First-principles data

Formula  Space group  System  Method  Remark  Result
orthorhombic AlCsSb4 (001)  Pnma, orthorhombic  -  r2SCAN+rVV10  may be polar  surface energy 0.54 J/m2
rhombohedral SbPo2Te2  R-3m, rhombohedral  -  rev-vdW-DF2  -  formation energy -0.02 eV/atom
orthorhombic WTaTlO6  Ima2, orthorhombic  temperature: 300  r²SCAN  -  lattice thermal conductivity along c at 300 K by the Boltzmann equation in r2SCAN 1.48 W/(m K)
orthorhombic VTiSi4  F222, orthorhombic  -  r2SCAN, from the optical spectrum  -  plasma energy of the free electrons 3.92 eV